DFT results

Crystal & Symmetry & Case & Functional & Remark & Change in formation energy at a hydrostatic volume change of +1.5% (charge -3, Fermi level at the valence band top) [meV] & Change in formation energy at -2% biaxial strain in the (001) plane (charge -3, Fermi level at the valence band top) [meV] \\
\hline
monoclinic HfO2 & P21/c & Ba on Hf's site next to Nb on Hf's site, in its lowest form at each charge & HSE06 & the pair may not be bound; the supercell may bias an open shell's anisotropy; it may have changed its form; not checked against measurements & -429 & 897 \\